{"formula": "Ba2MnS3F2", "sg": "Pnma, no. 62", "xc": "r2SCAN", "second-order elastic constant C11 [GPa]": 72.5, "second-order elastic constant C12 [GPa]": 35.6, "second-order elastic constant C13 [GPa]": 21.3, "second-order elastic constant C22 [GPa]": 87.6, "second-order elastic constant C23 [GPa]": 35.2, "second-order elastic constant C33 [GPa]": 58.9}
{"formula": "Mg4RuPtGe2", "sg": "P-6m2", "xc": "r2SCAN", "occupation n_4p per Ge atom": 3.5, "band center ε_4p − EF of occupied Ge states [eV]": -3.41}
{"formula": "Mg2NiZn3", "sg": "R-3m, no. 166", "xc": "r2SCAN", "average Bader charge of Mg [e]": 1.56, "average Bader charge of Ni [e]": -1.10, "average Bader charge of Zn [e]": -0.67}
{"formula": "ScZr3C2Te2", "sg": "P3m1, no. 156", "xc": "r2SCAN", "Sc 3d projected DOS at the Fermi level (states/eV per Sc atom)": 0.59, "Zr 4d projected DOS at the Fermi level (states/eV per Zr atom)": 0.56, "C 2p projected DOS at the Fermi level (states/eV per C atom)": 0.077, "Te 5s projected DOS at the Fermi level (states/eV per Te atom)": 0.009, "Te 5p projected DOS at the Fermi level (states/eV per Te atom)": 0.12}
{"formula": "Zr6CN2", "sg": "P-31m, no. 162", "xc": "r2SCAN", "absorption cross section per particle volume (C_abs/V) for a small sphere immersed in water, 400 to 700 nm [μm²/μm³]": 16, "absorption cross section per particle volume (C_abs/V) for a small sphere immersed in water, 700 to 1350 nm [μm²/μm³]": 6.3}
{"formula": "LaY2Sb3", "sg": "P-3m1, no. 164", "xc": "r2SCAN+rVV10", "occupation n_5p per Sb atom": 3.9, "band center ε_5p − EF of occupied Sb states [eV]": -2.03}
{"formula": "Am2AlH7", "sg": "C2/c, no. 15", "xc": "r2SCAN", "first-neighbor distance r(Al–H) [Å]": 1.71, "first-neighbor distance r(Am–H) [Å]": 2.33}
{"formula": "ScZr4Ni5Sn5", "sg": "R3m, no. 160", "xc": "r2SCAN", "bandgap calculated with spin–orbit coupling (SOC) [eV]": 0.00}
{"formula": "AgCuScCl6", "sg": "C2/c, no. 15", "xc": "r2SCAN+U", "occupation n_4d per Ag atom": 9.9, "band center ε_4d − E_VBM of occupied Ag states [eV]": -1.72, "occupation n_3d per Cu atom": 9.4, "band center ε_3d − E_VBM of occupied Cu states [eV]": -3.83, "occupation n_3d per Sc atom": 1.5, "occupation n_3p per Cl atom": 5.5}
{"formula": "Na2PaMoO6", "sg": "C2/m, no. 12", "xc": "r2SCAN", "energy separation to the next valence band of the same spin [eV]": 2.09}
{"formula": "Sc3Hf5P8", "sg": "R-3m", "xc": "r2SCAN", "electric field gradient (EFG) Vzz at scandium nuclei [×10²¹ V/m²]": -0.35, "quadrupole asymmetry parameter for scandium": 0.48, "absolute value of the nuclear quadrupole coupling constant of scandium [MHz]": 1.84, "highest-frequency Sc NQR line [MHz]": 0.386}
{"formula": "C14H8Cl2CuO4", "sg": "P2_1/c, no. 14", "xc": "r2SCAN+rVV10", "absolute value of the nuclear quadrupole coupling constant of chlorine [MHz]": 69.5, "highest-frequency Cl NQR line [MHz]": 34.8}
{"formula": "Ba2SrPbS4", "sg": "Imma, no. 74", "xc": "r2SCAN+rVV10 shifted to the HSE06 gap", "E_onset (direct absorption, α = 1/μm) [eV]": 3.31, "calculated onset–gap separation (E_onset − E_gap) [eV]": 0.42, "E_onset (direct absorption, α = 10/μm) [eV]": 3.83, "absorption coefficient at 589 nm from direct transitions [per μm]": 0.00, "theoretical maximum power conversion efficiency of a 0.5 μm thick solar cell from direct absorption [%]": 1.9}
{"formula": "FePdPtAg", "sg": "P4mm, no. 99", "xc": "r2SCAN", "density of states at the Fermi level [per eV per atom]": 0.46}
{"formula": "C12H14F3NO4SSn", "sg": "P-1, no. 2", "xc": "r2SCAN+rVV10", "volume [Å³ per atom]": 10.1}
{"formula": "Y5Ir2Sb", "sg": "I4/mcm", "xc": "r2SCAN", "plasma frequency ωp [eV]": 2.29, "√⟨v_F²⟩ [×10⁵ m/s]": 2.48, "ρ0 × λ [×10⁻¹⁶ Ω m²]": 25.0, "lowest plasma frequency ωp [eV]": 2.21, "largest principal plasma frequency [eV]": 2.32, "electrical resistivity times electron mean free path (ρ·λ) for transport along the best axis [×10⁻¹⁶ Ω m²]": 24.6}